DFT results

Within vdW-DF-cx, Cu2Te2S in C2/m (-1.5% biaxial strain in the (001) plane) is found to have a density of states within about 0.2 eV of the Fermi level of 0.517 states/eV per atom, an energy relative to the unstrained cell of 0.748 meV/atom and a mean in-plane stress, positive in tension of -0.273 GPa.

Al4InN5 in R-3m was studied in SCAN+rVV10, where its formation energy equals -1.15 eV/atom.